First-principles data

| crystal | space group | system | theory | remark | result |
|---|---|---|---|---|---|
| ω-tungsten diboride | - | Ga substituting for B (site 1 of 3), 12.5% Ga | DFT (LDA) | - | average DOS within approximately ±0.4 eV of the Fermi level 0.369 states/eV per atom |
| Ba5Ag | P4/mmm | - | r2SCAN+SOC | - | average DOS within approximately ±0.4 eV of the Fermi level 1.349 states/eV per atom |
| Na$_{16}$Ba$_6$N | Im-3m, No. 229 | neutral antisite Ba on the Na sublattice (8-fold site), 46-atom cell | DFT (r2SCAN) | - | average DOS within approximately ±0.4 eV of the Fermi level 0.761 states/eV per atom |
| Mo$_3$VS$_4$Te$_4$ | Pm, No. 6 | Cl substituting for Te (site 3 of 4), 1 in 8 | r2SCAN+D3(BJ) | - | average DOS within approximately ±0.4 eV of the Fermi level 0.465 states/eV per atom |
| MgAuSe2O6 | P-1 | - | DFT (r2SCAN) | - | average DOS within approximately ±0.4 eV of the Fermi level 0.198 states/eV per atom |
| CuSnSb | P3m1, No. 156 | neutral Sn interstitial, 27-atom cell | DFT (PBEsol) | - | average DOS within approximately ±0.4 eV of the Fermi level 0.448 states/eV per atom |
| CdO | Fm-3m | Er substituting for Cd, 1 in 16 | MS0 | - | average DOS within approximately ±0.4 eV of the Fermi level 0.136 states/eV per atom; spin polarization near E$_F$ -73.73 %; total magnetic moment per cell 2.959 μB; maximum spin magnetic moment on a single atom 2.878 μB |
| La$_9$In$_3$N$_2$ | P-3m1, No. 164 | neutral La interstitial, 28-atom cell | HISS | - | average DOS within approximately ±0.4 eV of the Fermi level 0.599 states/eV per atom |
| YGa$_4$Al | Pmma, No. 51 | Cd substituting for Al, 1 in 4 | r2SCAN+SOC | - | average DOS within approximately ±0.4 eV of the Fermi level 0.347 states/eV per atom |
| TiNbWCo$_9$ | Amm2, No. 38 | - | DFT (PBEsol) | doubtful: it relaxed to a cell whose proportions differ from the given one's by over 8% | average DOS within approximately ±0.4 eV of the Fermi level 1.054 states/eV per atom |
| Pt$_2$CuGa | I4/mmm, No. 139 | neutral Pt vacancy defect, 32-atom cell | hybrid DFT (HSE06) | - | average DOS within approximately ±0.4 eV of the Fermi level 0.214 states/eV per atom |
| MnAu$_7$ | C2/m, No. 12 | Ni substituting for Mn, 1 in 4 | DFT (r2SCAN) | doubtful | average DOS within approximately ±0.4 eV of the Fermi level 0.343 states/eV per atom; spin polarization near E$_F$ 9.80 %; total magnetic moment per cell 12.76 μB; maximum spin magnetic moment on a single atom 4.418 μB |
| HfTa$_4$Nb$_2$C$_7$ | C2/m, No. 12 | neutral N at an interstitial site, 28-atom cell | r2SCAN+D3(BJ)-ATM | - | average DOS within approximately ±0.4 eV of the Fermi level 0.275 states/eV per atom |
| orthorhombic SrCuO$_2$ | - | Hf substituting for Cu, 1 in 8 | hybrid DFT (HSE06) | doubtful: the cells may differ in a second way, such as a distortion that only some of them made, so their differences needn't come from the stated change | average DOS within approximately ±0.4 eV of the Fermi level 0.132 states/eV per atom |
| Ca$_5$Ge$_3$H | Fmmm, No. 69 | Si substituting for Ge (9-fold site), 1 in 12 | DFT (PBEsol) | - | average DOS within approximately ±0.4 eV of the Fermi level 0.483 states/eV per atom |
| ordered MoSe$_{1.5}$Te$_{0.5}$ | Pm, No. 6 | - | HSE06+D3(BJ) | doubtful: the average over energy may be far from the value at the Fermi level itself, and can even change the other way | average DOS within approximately ±0.4 eV of the Fermi level 0.125 states/eV per atom |
| beta-PdCu | - | Pt substituting for Cu, 1 in 16 | PBEsol+SOC | doubtful | average DOS within approximately ±0.4 eV of the Fermi level 0.976 states/eV per atom |
| Ti$_2$VAu | P4/mmm, No. 123 | Pt substituting for Au, 1 in 8 | DFT (PBEsol) | - | average DOS within approximately ±0.4 eV of the Fermi level 1.130 states/eV per atom |
| Ca$_3$Ag$_2$Al$_7$ | R-3m, No. 166 | - | optB88-vdW | - | average DOS within approximately ±0.4 eV of the Fermi level 0.393 states/eV per atom |
| Hf$_2$MoGa$_5$ | I4/mmm, No. 139 | neutral Mo vacancy defect, 32-atom cell | r2SCAN+SOC | - | average DOS within approximately ±0.4 eV of the Fermi level 0.418 states/eV per atom |
| copper(II) sulphide | F-43m, No. 216 | - | hybrid DFT (HSE06) | - | average DOS within approximately ±0.4 eV of the Fermi level 0.590 states/eV per atom |
| L12 TaCo3 | Pm-3m | - | AM05 | - | average DOS within approximately ±0.4 eV of the Fermi level 1.101 states/eV per atom |
| PtTe | R-3m, No. 166 | Al substituting for Pt, 1 in 14 | MS-PBEl | - | average DOS within approximately ±0.4 eV of the Fermi level 0.464 states/eV per atom |
| V$_5$Co | Cmmm, No. 65 | neutral vanadium vacancy defect (next to 4 Co and 4 V), 36-atom cell | hybrid DFT (HSE06) | - | average DOS within approximately ±0.4 eV of the Fermi level 0.738 states/eV per atom |